* V4CaRb2O12 (I-4, #82): PBE+U formation energy from the elements -2.54 eV atom⁻¹
* ordered PbS0.25Se0.75 (Pmm2, #25): GW (G0W0@PBEsol) (remark: doubtful: the step to a band edge, which was taken from another method's bands, may not hold here) calculated band gap 0.48 eV
* CrGeTe3, ultrathin sheet, -2.4% equibiaxial in-plane strain: DFT-PBEsol (remark: doubtful: the k-mesh, or the interpolation on it, may be too coarse) mean nearest-neighbor separation 2.575 Å, minimum first-shell coordination distance d_min of Te 2.589 Å
* Zn2SSe (P3m1), -2.25% uniaxial strain along [0001]: HSE06@PBE calculated direct band gap 2.747 eV